[DFT-r2SCAN] ferrous titanate [Pnma, no. 62], with the lattice vectors of CdTiO₃: net spin moment = 0.80 Bohr magnetons per atom